compound & space group & system & theory & remark & result & observed \\
\hline
RbYHf2O6 & C2/m, #12 & - & r2SCAN0 & - & calculated minimum direct band gap 6.95 eV; density 6.49 g/cm³; formation energy with respect to competing phases 40 meV per atom & - \\
Ag3Sn5P6 & I-43m, #217 & - & DFT-r2SCAN & - & r2SCAN electronic dielectric constant 15.53 & - \\
InAl2Sb3 & P-4m2, #115 & - & r2SCAN+rVV10 & - & V/N 30.9 Å³/atom & - \\
Zn8Si18O41(BO3)2 & P1, #1 & - & DFT-r2SCAN & - & V/N 13.3 Å³/atom & - \\
CsGe2I5 & C2/m, #12 & - & r2SCAN+rVV10 & - & V/N 40.1 Å³/atom & - \\
ScGeTe3 & R-3, #148 & - & DFT-r2SCAN & - & V/N 32.6 Å³/atom & - \\
CuAl2 & Cmce, #64 & - & DFT-r2SCAN & - & r2SCAN resistivity of a square wire of width 8 nm at 300 K, including any spin-orbit correction 22.9 micro-ohm cm; Drude relaxation time at 300 K (r2SCAN, with any spin-orbit correction) 10.5 fs; ρph(77 K) from Ziman's formula (r2SCAN, with any SOC correction) 1.90 micro-ohm cm; ωp (r2SCAN + SOC correction, if any) 6.61 eV; phonon-limited TCR at 300 K (r2SCAN, including any SOC correction) 0.358 % per K; maximum-to-minimum directional resistivity ratio from r2SCAN with any spin-orbit coupling correction 1.94 & - \\
LiZnGaO3 & C222 & shells: O 2p Zn 3d & PBEsol-1/2 on O 2p and Zn 3d & - & difference between the direct and fundamental band gaps (PBEsol-1/2 on O 2p and Zn 3d) 0.00 eV & - \\
Ho5Fe18CoAs12 & P-62m, #189 & - & DFT-r2SCAN & - & density 8.42 g/cm³; formation energy with respect to competing phases 105 meV per atom; Fermi-level density of states 0.43 per eV per atom & - \\
PdTa2O6 & Immm, #71 & - & r2SCAN+rVV10 & - & density 8.57 g/cm³; formation energy with respect to competing phases 81 meV per atom; E_coh per atom 6.74 eV per atom & - \\
Si2ON2 & Cmc21 & - & r2SCAN, without spin-orbit coupling, over all directions & - & effective mass of electrons 0.47 m_e & - \\
Tb2CrTaO7 & P4122, #91 & - & r2SCAN+U & 4f levels left out & calculated band gap 2.66 eV & - \\
MgGa2O4 & Fd-3m, #227 & temperature: 300 & Boltzmann equation in PET-MAD, on a structure that the potential relaxed and DFT didn't & - & mean phonon thermal conductivity κph at 300 K from the Peierls-Boltzmann equation with a learned interatomic potential 20.77 W/m-K; MLIP-BTE lattice thermal conductivity κL in the best-conducting direction at 300 K 20.77 W/m-K; Boltzmann-transport lattice thermal conductivity κl along the poorest-conducting direction at 300 K from a machine-learned force field 20.77 W/m-K; MLIP-based Boltzmann-transport lattice thermal conductivity anisotropy (highest/lowest direction) at 300 K 1.00; direction-averaged LTC in the isotopically pure limit at 300 K (MLP-based phonon BTE) 21.06 W/m-K; mean relative phonon linewidth at 300 K (BTE, machine-learning potential) 1.47 % & thermal conductivity 16.26 W/(m K) (spinel, single crystal, 298 K) \\
Sn2O(PO4)2 & Pnma & - & DFT-r2SCAN & - & density 3.98 g/cm³; formation energy with respect to competing phases 74 meV per atom; E_coh per atom 5.07 eV per atom & - \\
ordered Cs2Hg1.5Zn1.5GeSe6 & C2/c, #15 & - & Boltzmann equation in r2SCAN & - & off-diagonal share of κ_lat at 300 K with the r2SCAN meta-GGA 43 %; ratio of largest to smallest principal lattice thermal conductivity at 300 K from the phonon Boltzmann equation at the r²SCAN level 1.50; lowest directional κL at 300 K (r2SCAN, phonon BTE) 0.22 W/m-K; mean relative phonon linewidth at 300 K (r2SCAN) 6.4 %; Tr(κL)/3 at 300 K from DFT (r2SCAN) and the Boltzmann transport equation 0.30 W/m-K & - \\
CsGe7P15 & R3m, #160 & - & r2SCAN+rVV10 & - & V/N 21.5 Å³/atom & - \\
ZrTiInC & P63mc & spin-orbit: if heavy & DFT-r2SCAN & - & r2SCAN resistivity of a square wire of width 8 nm at 300 K, including any spin-orbit correction 20.2 micro-ohm cm & - \\
6H-BaRuO3(0001) slab & - & - & DFT-r2SCAN & - & surface energy σ 1.29 J/m^2 & - \\
HoCoSb & F-43m, #216 & - & DFT-r2SCAN & 4f moments left out & maximum local moment m_max 1.28 μ_B; spontaneous magnetization 0.00 T; Fermi-level spin polarization magnitude 0.00 %; energetic preference for ferromagnetism over the lowest-lying alternative ordering -12 meV per magnetic atom & - \\
InSi2P & Pmm2 & (130) surface & r2SCAN+rVV10 & - & surface energy σ 1.21 J/m^2 & - \\
RuBe3 & Pnma, #62 & - & DFT-r2SCAN & - & calculated minimum direct band gap 0.71 eV; calculated band gap including spin-orbit coupling 0.19 eV & - \\
YTa3O6 & P-62m, #189 & temperature: 300 & DFT-HSE06 & - & largest principal value of the lattice thermal conductivity tensor at 300 K (HSE06, phonon BTE) 49.82 W/m-K; directionally averaged lattice thermal conductivity κL of the isotopically pure crystal at 300 K from the HSE06 phonon BTE 37.90 W/m-K; fraction of the scattering of heat-carrying phonons arising from four-phonon (4ph) processes in an HSE06 Boltzmann transport calculation at 300 K 3.7 %; MFP below which phonons contribute 50% of κ_lat at 300 K (HSE06, BTE) 88.5 nm; 300 K lattice thermal conductivity (LTC) along a from the Peierls–Boltzmann equation using HSE06 49.82 W/m-K; κ_lat along the b axis at 300 K from the phonon Boltzmann equation in HSE06 49.82 W/m-K & - \\
MnNb3S6 & P6322, #182 & - & DFT-r2SCAN & - & maximum local moment m_max 4.13 μ_B; spontaneous magnetization 0.27 T; Fermi-level spin polarization magnitude 54 %; energetic preference for ferromagnetism over the lowest-lying alternative ordering 13 meV per magnetic atom & - \\
Pd3Ag2Au3(112) slab & I-4m2, #119 & - & DFT-r2SCAN & - & surface energy σ 1.31 J/m^2 & - \\